Computed values

According to DFT (r2SCAN), the (0 1 1) surface plane of AgZn$_3$GaS$_5$ (silver zinc gallium sulfide) (P1, triclinic) has a surface energy of 0.38 J/m². According to DFT (r2SCAN), ThCu$_6$Al$_6$ intermetallic (Immm, orthorhombic) has a net magnetic moment of 0.00 μB per atom.